Calculated properties

[MACE-MPA-0 (machine-learned potential)] ZrTiSi2O8 in P321, P321 order with 0% unlike pairs: relative energy E_rel (reference: P3 ordering) = 2.323 meV per atom
[PBE+D3] ordered Ge0.25Si0.75O2 in P312, P312 ordering, 50% unlike pairs (remark: doubtful: it includes the strain energy of another functional's geometry): relative energy E_rel (reference: P3 ordering) = 0.074 meV per atom